InAlN2 [P3m1] (-2% biaxial strain in the (11-20) plane) was studied in DFT (PBE), where its energy relative to the unstrained cell equals 9.965 meV/atom and its mean in-plane stress, positive in tension equals -5.963 GPa.